Within HSE, the C–N complex (C_O–N_O) in monoclinic HfO2 (P21/c) (charge +2, spin 1/2, on the O site with 3 Hf at a mean 2.08 Å and the O site with 3 Hf at a mean 2.08 Å, about C1 symmetry, nucleus: Hf with 6 O at 2.03 to 2.25 Å and 1 C at 2.38 Å, 2.38 Å from the atom with the most spin) (remark: hardly checked against measurements for such a metal; the orbital term is left out, and may be large; the isotropic part lacks core polarization) is found to have an isotropic hyperfine coupling constant of ¹⁷⁷Hf of 45.6 MHz and a dipolar ¹⁷⁷Hf hyperfine coupling constant T (A∥ = a_iso + 2T) of 5.00 MHz.